ordered Ba0.5Sr0.5ZrO3 [P4/mmm] / HSE06@PBE / calculated smallest direct gap 5.436 eV